First-principles data

formula	symmetry	system	functional	remark	result
abstraction saddle point of the gas-phase reaction Al(CH3)3 + CH3 → Al(CH2)(CH3)2 + CH4	-	reaction path with spin multiplicity 2	ωB97X-D3(BJ)	-	imaginary frequency ν‡ (absolute value) 1655 cm^-1; net Hirshfeld charge on the first reactant moiety 0.00 e; net unpaired spin population on the atoms from the first reactant 0.46
initially bare α-Al2O3(0001), after adsorbing 5.1 HBr per nm²	-	1.37 nm² cell	r2SCAN+rVV10	from a provisional projection	⟨ICOHP⟩ of Br–Al bonds, added Br bound to 1 Al -7.50 eV; ICOBI bond index of the Br–Al bonds, averaged over added Br with Al coordination number 1 0.99
cleavage of free IrO2(OH)2⁺ into IrO(OH)2 and O with the charge retained on the O fragment	-	-	ωB97M-V//ωB97X-D3(BJ)	not checked against measurements; unsure, as CCSD(T) disagrees	dissociation energy at 0 K 7.17 eV
interstitial H near the interface of HfO2/SiO2 on Si(110)	-	2.7 Å into the amorphous SiO2 from interface 3, the second interface of SiO2 with HfO2, bonded to 1 O at charge +1, bonded to 2 Hf at charge -1	HISS	one site in one model; its depth differs with its charge; the same calculation in HSE06 missed its lab check	Fermi energy relative to the Si VBM at which charge states +1 and -1 are equally stable 1.16 eV
BMe3 adsorbed on bare CoSi2(111), ending in a Si-Co-Si trilayer	-	adsorbed without dissociation, 0.91/nm²	rev-vdW-DF2	not checked against measurements	E_slab+ads − E_slab − E_ads,free -0.37 eV
aqueous oxidation of the Si-Si bond of SiH(GeH3)(SiH3)-SiH3 (a cluster model of SiGe) by HO2⁻	-	explicit solvation by 3 extra waters, 1 molar etchant, oxidation in more than one elementary step	ωB97M-V/SMD//B3LYP-D4	this method missed its lab check; the vibrations don't confirm a saddle	relative electronic energy of TS1 (Si–O bond forming, separated reactants = 0) -23.8 kJ/mol
interstitially C-doped Σ3 (111)[1-10] symmetric tilt GB in bcc Mo	-	boundary area 0.17 nm² per carbon atom, laterally clamped tension normal to the boundary at 0 K, bicrystal with 30 sites, least width 4.5 Å, boundary spacing 14 Å, clean bicrystal length as gauge length, tension counted positive	DFT (PBEsol)	not fully relaxed; a rearranged structure's, as it has already given way in part	normal stress at 27.75% strain 28.6 GPa; normal stress at 28.5% strain 28.4 GPa; normal stress at 30% strain 27.8 GPa
ClF3 adsorbed on hydroxylated rutile SnO2(110), with 4.7 terminal OH and 4.7 bridging OH per nm²	-	coverage 0.78 per nm², intact	rev-vdW-DF2//r2SCAN+rVV10	not checked against measurements; depends on the slab's thickness; a bond of the surface opens	E_slab+ads − E_slab − E_ads,free -0.92 eV
electron-impact cracking of BBrI gas to BI⁺ + Br + 2e⁻	-	-	r2SCAN-D4//ωB97X-D3(BJ)	not checked against measurements	minimum energy thermochemically required for the reaction at 0 K 12.27 eV
AlN	-	P_Al, charge +1, spin 1/2, about Cs symmetry, nucleus: N with 1 P at 1.75 Å and 3 Al at 1.93 to 1.96 Å, 1.75 Å from the atom with the most spin	HSE06 hybrid DFT	this charge is never the stable one	¹⁴N A-tensor eigenvalue of smallest magnitude 46.2 MHz; principal component of A(¹⁴N) with the second-largest magnitude 46.4 MHz; principal ¹⁴N hyperfine coupling constant of largest magnitude 55.9 MHz; core-polarization contribution to the ¹⁴N isotropic hyperfine coupling constant -2.09 MHz
unsupported (001) nanosheet comprising 6 cationic layers of m-HfO2 (P21/c)	-	1 H2O adsorbed on each surface per 26 Å² cell	PBEsol on r2SCAN+rVV10 geometries	the same calculation in r2SCAN+rVV10 missed its lab check	E_surf (mean of both faces, relative to the crystal and free H2O at 0 K) 0.42 J/m^2; mean H2O uptake energy per molecule, relative to the adsorbate-free film (negative if downhill) -2.097 eV
Hf0.5Zr0.5O2:Ti (Pca2₁, Ti on 6.25% of cation sites)	-	ε = -1% (biaxial), (111) film, Hf15Zr15Ti2O64 SQS supercell, uniform P reversal, oxygen moving across the cation planes via a Pbcm structure	HSE06 on r2SCAN+rVV10 geometries	not checked against measurements	ferroelectric switching barrier 156.6 meV per formula unit
OH-terminated amorphous SiO2 (4.1 OH nm⁻²)	-	bis(tert-butylimido)bis(dimethylamido)molybdenum adsorbed on a full inhibitor layer of trimethoxy(propyl)silane (bound by Si(nPr)(OMe)3 + H* → SiC5H13O2* + CH4O; 2.8 per nm²), A = 1.45 nm² per cell	transition-state theory on r2SCAN+rVV10	not checked against measurements; one patch of a glass that a learned potential made; the slab has a lower form; with estimated vibrations	activation energy for molecular desorption from the Arrhenius equation at 250 °C 0.71 eV; log10(A_des / s⁻¹) for molecular desorption at 250 °C 19.7; log10[k_des,mol (s⁻¹)] at 150 °C 11.3; log10[k_des,mol (s⁻¹)] at 250 °C 12.9
substitutional Gd on the Hf site with a paired O vacancy at the 180° domain boundary on the (010) plane in polar Pca2₁ HfO2	-	wall: tetragonal pattern retained and polar layers in register, charge: +1, defect positions: (0, 0, 0) and (0.25, -0.25, -0.25) in nonpolar parent cell, site: O (CN 3), wall area per complex: 53 Å²	r2SCAN+rVV10	not checked against measurements; the defect's form is only metastable; uncorrected for its images' field, which can attract the wall; the defect changes its form as the wall passes	magnitude of ΔE between the domains on either side of the wall 0.177 eV
the gas-phase dissociative ionization e⁻ + Zr(MeCp)Me(OMe) → Zr(MeCp)Me + OCH3⁺ (rearranged) + 2 e⁻	-	-	PBE0-D3(BJ)//ωB97X-D3(BJ)	not checked against measurements	minimum energy thermochemically required for the reaction at 0 K 12.27 eV
wurtzite GaN	P63mc	Ge on N's site, charge +2, spin 3/2, about C3v symmetry, nucleus: Ge with 4 Ga at 2.39 to 2.41 Å, part of the defect and with the most spin	HSE06 hybrid DFT	the isotropic part lacks core polarization	germanium-73 hyperfine tensor eigenvalue closest to zero 18.1 MHz; intermediate-magnitude principal value of the ⁷³Ge hyperfine tensor 18.6 MHz; largest-magnitude principal value of the ⁷³Ge hyperfine tensor 18.6 MHz
InGaZnO4	P2/m	Si on Ga's site next to Zn on Ga's site, Ga and Zn ordered in rows, charge 0, C1 symmetry, local vibrational mode: the highest of 4	r2SCAN meta-GGA	its lab check passed, but had no case like this	²⁸Si→³⁰Si isotope shift of the harmonic frequency for the defect's Si atom -13.6 cm^-1; Δω_harm (¹⁶O → ¹⁸O at an O site 1.63 Å from the defect Si) -14.9 cm^-1
180° polarization domain wall with (110) as its wall plane in ferroelectric tetragonal BaTiO3	-	at -2% biaxial strain perpendicular to the polar axis	r2SCAN meta-GGA	not checked against measurements	domain wall energy density 33.2 mJ/m²; DW migration barrier (whole wall, one step) 108.7 mJ/m²; change in polarization across the domain wall 104.0 μC cm⁻²
Al(Me-amd)I2* on mixed Al/Ni-terminated NiAl(110)	-	Me-amd: N,N'-dimethylacetamidinate	r2SCAN+rVV10//rev-vdW-DF2	the same calculation in rev-vdW-DF2 missed its lab check on binding energies; some starts fell apart, so it may be short-lived	harmonic ΔG_ads at 200 °C, 10 Pa -0.23 eV; harmonic ΔG_ads at 300 °C, 10 Pa 0.11 eV; harmonic ΔG_ads at 400 °C, 10 Pa 0.45 eV
OH-terminated amorphous Ta2O5 (4.7 OH nm⁻²)	-	MoCl5 adsorbed on a full inhibitor layer of ethanol (bound by EtOH + OH* → C2H5O* + H2O; 4.7 per nm²), A = 1.27 nm² per cell	optB88-vdW//r2SCAN+rVV10	not checked against measurements; it binds more strongly between the inhibitors; one patch of a glass that a learned potential made; the slab has a lower form	molecular E_ads, negative for exothermic adsorption -0.70 eV
the reaction Cu(CH3N(CH3)CH2C(CH3)O)* → Cu* + CH3N(CH3)CH2C(CH3)O* on Al-terminated θ-CuAl2(001)	-	-	harmonic transition-state theory on RPBE//rev-vdW-DF2	the surface itself rearranges; the saddle has no imaginary mode on a rigid slab	log10 of the site-normalized backward rate constant in s⁻¹ at unit coverages, 300 °C 8.0
Ce-doped tetragonal HfO2 (P42/nmc) with 6.25% of the cation sites substituted	-	polar-phase (001) in-plane lattice, ε_∥ = -2%, this phase in its lowest-energy epitaxial orientation, single quasirandom Hf30Ce2O64 supercell	r2SCAN meta-GGA	not checked against measurements	calculated electronic band gap (counting any defect levels) 2.60 eV
gas-phase formation of Al(SiHCl2)(CH3)2 and HCl from Al(CH3)2Cl and SiH2Cl2 by silylation	-	-	PW6B95-D3(BJ)//ωB97X-D3(BJ)	not checked against measurements; the saddle lies below the separated products	Δ‡H at 298 K (singlet PES, referenced to separated reactants) 153.7 kJ/mol
tetragonal (P42/nmc) Hf0.5Zr0.5O2 with Y on 3.12% of the cation sites and H on 1.56% of the anion sites	-	stress-free, one quasi-random Zr16Hf15YO63H cell	HSE06 hybrid DFT	the same calculation in r2SCAN+rVV10 missed its lab check; functionals disagree widely	ε_r^S (static, mean) 64.7; minimum principal static dielectric constant (clamped, constant strain) 18.3; intermediate principal value of the clamped static dielectric tensor 86.1; largest principal static dielectric constant at fixed strain 89.7
aqueous half-reaction [Sn(OH)2(H2O)4]²⁺ + 2 H⁺ + 2 e⁻ ⇌ [Sn(H2O)5]²⁺ + H2O	-	-	r2SCAN-D4/SMD//B3LYP-D4 with 12 explicit outer waters	the method's mean absolute error on like measurements is 0.30 V	E° vs SHE 0.12 V
gas-phase reaction HfCl3Br → HfCl2Br + Cl	-	-	PBE0-D3(BJ)	-	length of the Hf-Cl bond to the dissociating ligand before dissociation 2.301 Å; cumulative Wiberg-Mayer bond order of the leaving ligand to the remaining fragment 1.08; compliance-based force constant of the bond that breaks 263 N/m; Σq_Bader over the atoms of the leaving ligand, reactant state -0.60 e; unrelaxed electronic dissociation energy 531 kJ/mol
pyridine adsorbed on bare Ru(0001)	-	coverage 0.99 per nm², intact	vdW-DF2	-	length of the shortest adsorbate-to-surface N-Ru bond 2.22 Å
the reaction NiCl* → Ni* + Cl* on Ni/Si-terminated NiSi(111)	-	-	r2SCAN+rVV10//rev-vdW-DF2	this method puts whole depositions too far uphill	reaction energy E_rxn, non-interacting separate adsorbates -0.16 eV
Zn-doped wurtzite Al0.75Sc0.25N with 12.5% cation substitution and compensating N vacancies on 4.17% of N sites	-	stress-free, Al30Sc12Zn6N46 SQS supercell, one configuration	r2SCAN+rVV10	the same calculation in HSE06 missed its lab check	calculated electronic band gap (counting any defect levels) 1.52 eV
buckled-dimer p(2×2) phase of the clean (100) face of silicon	-	reaction BCl3 → BCl2* + Cl*, A = 1.18 nm² per cell	HSE06-D3(BJ)//r2SCAN+rVV10	not checked against measurements	ΔE, separated reactants → adsorbed products -2.45 eV
4H-SiC	P63mc	S on C's site, 4H polytype, hexagonal (h) C site, neutral	r2SCAN meta-GGA	-	S displacement from the ideal lattice site 0.08 Å
H-H bond scission in adsorbed H2 to give 2 H* on Rh(111) precovered by 9.9 O nm⁻²	-	in-plane cell area 1.01 nm²	rev-vdW-DF2	this method missed its lab check on clean surfaces' barriers; the layer rearranges into a higher form than its reference, and a lower one may exist; the search may have missed a lower arrangement of the layer; getting through the layer probably has a higher barrier; it binds differently on the clean surface	coverage-induced shift of the transition-state energy from its clean-surface value, both relative to the gas phase 0.81 eV